Computed values

TaOI2 (C2/m) by hybrid DFT (HSE06) => calculated E_gap 1.7 eV
fluorite-type scandium(II) hydride (Fm3̄m, #225) by DFT (r2SCAN) => ΔEf -0.7 eV atom⁻¹ [experiment: formation enthalpy = -48 kcal/mol, or -0.694 eV/atom (from dissociation pressures)]
Ba₂BiO₆Ta (R3̄, #148) by DFT (r2SCAN) => Fröhlich polaron mass for electrons 0.793 m₀, Fröhlich αe 2.06, large electron polaron binding energy 142.2 meV, average energy of the polar LO modes 67 meV, clamped-ion dielectric constant ε∞ for polaron modeling 5.14
Na₂SO₄·H₂O (P1, #1) by DFT-PBEsol => ΔEf -1.6 eV atom⁻¹
CdKTe₃Y (Cmcm, #63) by r2SCAN+rVV10 => ΔEf -1.3 eV atom⁻¹
Hf2PS (P-6m2) by DFT-PBEsol => atomic volume 17 A^3/atom
Al₄Li (P3̄m1, #164) by DFT (r2SCAN) => calculated E_gap 0.0 eV
calcium metaniobate (C2/m, #12) by DFT-PBE => calculated E_gap 3.7 eV